DFT results

Compound; Case; Theory; Remark; Distance from the film's outermost cations to the electrode's first plane [Å]; Buckling of the electrode's first plane [Å]; Bader charge of the nearer half of the electrode [e/nm²]; Mean Bader charge of the film's outermost O [e]; Greatest height of the film's O beyond its outermost cations [Å]
shorted FeCAP made of (001)-oriented Pca21 HfO2 and Nb(110) electrodes; 8 cation planes thick, bcc Nb strained to fit the film, abrupt single-domain model, polarization counted from cubic fluorite, at the interface that the polarization points away from; r2SCAN+rVV10; not checked against measurements; 2.92; 0.29; 4.81; -1.34; 1.70
a shorted capacitor of polar (Pca21) ZrO2 (001) between B-ended ZrB2(0001) electrodes; 8 cation planes thick, AlB2-type ZrB2 strained to fit the film, abrupt single-domain model, polarization counted from cubic fluorite, at the interface that the polarization points away from; r2SCAN+rVV10; not checked against measurements; 2.43; 0.33; 5.06; -1.58; 1.32